{"formula": "ZrPtO4", "sg": "I4_1md", "xc": "MACE-MPA-0 (machine-learned potential)", "formation enthalpy [eV per atom]": -2.0}
{"formula": "Cd3S2Se", "sg": "R3m", "xc": "HSE06", "conduction-band effective mass [m0]": 0.15}
{"formula": "MnAgCuAl", "sg": "F-43m", "case": "-1% biaxial strain in the (001) plane", "xc": "MACE-MPA-0 (machine-learned potential)", "volume per atom [Å³ per atom]": 15}
{"formula": "NbRuFeIn", "sg": "F-43m", "case": "+1.5% biaxial strain in the (001) plane", "xc": "vdW-DF", "average DOS within approximately ±0.2 eV of the Fermi level [states/eV per atom]": 0.302, "average vF [10⁵ m/s]": 1.738, "elastic strain energy [meV/atom]": 6.491, "mean in-plane stress σ∥ (positive = tensile) [GPa]": 4.151}